{"compound": "Nb2Fe (100)", "space_group": "#139", "system": "7.8 Å film", "method": "HSE06", "magnetic moment per atom [μB per atom]": 0.60}
{"compound": "ZrVS2Se2", "space_group": "#10", "system": "two-dimensional crystal, 1 layer", "method": "TASK", "magnetic moment per atom [μB per atom]": 0.18}
{"compound": "Sc2FeC2", "space_group": "C2/m", "system": "(001) surface, 10.8 Å film", "method": "r²SCAN", "magnetic moment per atom [μB per atom]": 0.22}
{"compound": "NaNiO2 (100)", "space_group": "#59", "system": "4.2 Å film", "method": "HSE06", "magnetic moment per atom [μB per atom]": 0.58}
{"compound": "K2VBr6", "system": "thin film exposing the (111) face, about 12 Å thick (on the ordered crystal's own axes)", "method": "HSE06", "magnetic moment per atom [μB per atom]": 0.11}
{"compound": "Mg2FeGa3 (10-10)", "space_group": "#194", "system": "4.5 Å film", "method": "HSE03", "magnetic moment per atom [μB per atom]": 0.48}
{"compound": "HoTlSe2", "space_group": "#166", "method": "HISS", "magnetic moment per atom [μB per atom]": 1.00}
{"compound": "Fe6ZrGe4", "space_group": "R-3m", "system": "(0001) surface, 6.6 Å film", "method": "SOGGA", "remark": "not the ground state", "magnetic moment per atom [μB per atom]": 1.34}
{"compound": "Fe5Sn", "space_group": "#12", "method": "HSE12s", "magnetic moment per atom [μB per atom]": 2.44}
{"compound": "SrCuCrAs2 (100)", "space_group": "#119", "system": "6.0 Å film", "method": "r2SCAN+rVV10", "magnetic moment per atom [μB per atom]": 0.60}
{"compound": "CoPt2Ni4", "space_group": "#160", "method": "PBEsol", "magnetic moment per atom [μB per atom]": 0.69}
{"compound": "CaCo4In6", "space_group": "I-42m", "method": "vdW-DF-C09", "magnetic moment per atom [μB per atom]": 0.34}
{"compound": "Ti3Au5", "space_group": "P4/mmm", "system": "(110) surface, 4.8 Å film", "method": "r²SCAN", "magnetic moment per atom [μB per atom]": 0.53}
{"compound": "EuCuGa2", "space_group": "#63", "method": "HSE06", "magnetic moment per atom [μB per atom]": 1.78}
{"compound": "FePd4Co2Pt2", "space_group": "#12", "method": "optB86b-vdW", "magnetic moment per atom [μB per atom]": 0.96}
{"compound": "Tl2MnBrCl5", "space_group": "#107", "method": "PBEsol", "magnetic moment per atom [μB per atom]": 0.33}
{"compound": "Fe2Pd8Al (100)", "space_group": "#12", "system": "13.2 Å film", "method": "GAM", "magnetic moment per atom [μB per atom]": 0.76}
{"compound": "rock-salt NpS (001)", "system": "5.4 Å film", "method": "MVS", "magnetic moment per atom [μB per atom]": 2.04}
{"compound": "Sc2CrF8 (110)", "space_group": "#12", "system": "15.3 Å film", "method": "HSE06", "magnetic moment per atom [μB per atom]": 0.36}
{"compound": "SrCo2Sb2", "space_group": "#139", "method": "r²SCAN", "magnetic moment per atom [μB per atom]": 0.38}
{"compound": "FePt2Ni2", "space_group": "R3m", "system": "(11-20) surface, 8.0 Å film", "method": "r2SCAN+rVV10", "magnetic moment per atom [μB per atom]": 1.11}
{"compound": "Nb2Co3Cu (010)", "space_group": "#40", "system": "8.2 Å film", "method": "PBEsol", "magnetic moment per atom [μB per atom]": 0.04}
{"compound": "Ti2VSn", "system": "thin film exposing the (110) face, about 12 Å thick (on the ordered crystal's own axes), with Si for the outermost Sn", "method": "BEEF-vdW", "remark": "doubtful: the cells may be in different spin or electronic states, so their differences needn't come from the stated change", "magnetic moment per atom [μB per atom]": 0.31}
{"compound": "Co5Pd2", "space_group": "C2/m", "method": "r²SCAN", "magnetic moment per atom [μB per atom]": 1.44}